Task: estimate the rev-vdW-DF2 result for B4N3P (P-6m2, No. 187) (remark: doubtful: the gap is so narrow that the bands may be inverted).
Answer: effective mass of electrons 0.05 m_0

Task: estimate the GGA-PBEsol result for ordered Mg0.5Zn0.5SnO3 (R3, No. 146).
Answer: effective mass of electrons 0.24 m_0

Task: estimate the GFN1-xTB (tight binding) result for MoW3S8 (Imm2) (+0.8% biaxial strain in the (001) plane).
Answer: effective mass of electrons 0.80 m_0

Task: estimate the GFN1-xTB (tight binding) result for GeC7 (P-43m, No. 215).
Answer: effective mass of electrons 0.58 m_0

Task: estimate the GGA-PBEsol result for monoclinic AlNbO4 (uniaxial strain ∥ [001]: -1%) (remark: doubtful).
Answer: effective mass of electrons 1.31 m_0

Task: estimate the r²SCAN result for ordered Rb0.5K0.5MgF3 (Fm-3m, No. 225).
Answer: effective mass of electrons 0.50 m_0

Q: What does optB88-vdW give for B2NP (Cmm2)?
A: The effective mass of electrons is 0.43 m_0.

Task: estimate the r²SCAN result for B1 KI.
Answer: effective mass of electrons 0.34 m_0
As measured, KI (Fm-3m) has an electron mass of 0.4 m_e (band mass, cyclotron resonance).

Q: What does r²SCAN+rVV10 give for K2LiVS4 (Fddd, No. 70) (+2% (001) biaxial strain, out-of-plane dimension fixed)?
A: The effective mass of electrons is 1.72 m_0.

Task: estimate the r²SCAN result for Nb2O5 (Pmmn, No. 59) (+1.5% (010) biaxial strain).
Answer: effective mass of electrons 0.77 m_0
Measurements on unstrained Nb2O5 (phase not stated) find an electron mass of 3 m_e (density-of-states).

Q: What does GGA-PBE give for PbCdCl4 (P2/m)?
A: The effective mass of electrons is 0.72 m_0.

Q: What does LDA give for Mg3ZnS4 (C2/m) (+1.2% biaxial strain in the (010) plane)?
A: The effective mass of electrons is 0.31 m_0.

Task: estimate the GGA-PBE result for In2Ga3AlN6 (Cm).
Answer: effective mass of electrons 0.12 m_0

Q: What does rSCAN give for SnGeSi2O8 (Immm)?
A: The effective mass of electrons is 0.33 m_0.

Task: estimate the GGA-PBEsol result for AlN (-2.4% [11-20] uniaxial strain, lateral dimensions fixed).
Answer: effective mass of electrons 0.31 m_0

Task: estimate the GGA-PBEsol result for thortveitite-type In2Ge2O7 (C2/m).
Answer: effective mass of electrons 0.24 m_0